Simulation summary

At the PBE0@PBE level, the (001) surface of NaLuO2 [I41/amd] (10.1 Å film) shows a calculated bandgap energy of 5.16 eV.